{"compound": "tetragonal AuAsN2", "space_group": "I-42d", "system": "(1 1 1) surface plane", "method": "r²SCAN", "remark": "perhaps lowered by a distortion", "surface formation energy [J m⁻²]": 0.27}